First-principles data

formula  system  functional  remark  BE(N 1s) relative to E_vac of the surface prior to adsorption (single-line experimental calibration) [eV]
(-111) face of monoclinic-phase HfO2 hydroxylated to 2.3 terminal and 2.3 bridging OH nm⁻² with 2.3 coadsorbed H2O nm⁻²  N atom (in C8H24N4Ta; bonded to 2 C and Ta, and to Hf of the surface) of the adsorbed product of the step O-H* + Ta(NMe2)5 → O-Ta(NMe2)4* + HNMe2, areal coverage of 0.76 per square nanometer  HSE06 ΔSCF on r2SCAN+rVV10 geometries  its lab check passed, but had no case like this; the product may have lower forms  402.52